First-principles data

| Compound | Space group | Method | Remark | Result |
|---|---|---|---|---|
| cubic Be₄Te₃O | #215 | DFT-PBEsol | without LO-TO splitting | maximum zone-center phonon frequency (no LO-TO splitting) 553 cm-1 |
| In2AlGaSe4 | C2 | MACE-MPA-0 (machine-learned potential) | - | average volume per atom 28.3 A^3/atom |